DFT results

* Bi3Ir3O11 [Pn-3, no. 201], neutral O vacancy: r2SCAN vacancy-induced change in total magnetic moment 0.52 Bohr magnetons
* Rb6K2Na3InAl4F24 [Cm, no. 8]: r2SCAN net magnetization 0.00 μB/atom